Calculated properties

| formula | space group | case | method | result |
|---|---|---|---|---|
| Cd2PtSn | #36 | - | DFT-PBEsol | near-Fermi-level density of states (DOS, window half-width ≈ 0.2 eV) 0.340 states/eV per atom |
| Ti2Al2C3 | #12 | - | DFT (r2SCAN) | shortest bond length from Ti to its first coordination sphere 2.075 Å; longest Ti–neighbour distance in the first coordination sphere 2.188 Å |
| C7H5NO5 | #2 | under biaxial strain of -1.6% in the (100) plane | DD-r²SCANH | computed band gap 5.11 eV |
| titanium diselenide | #166 | under biaxial strain of +2.4% in the (0001) plane | rev-vdW-DF2 | ⟨vF⟩ 3.362 10⁵ m/s; strain energy 8.534 meV/atom; average in-plane stress (tensile positive) 2.598 GPa |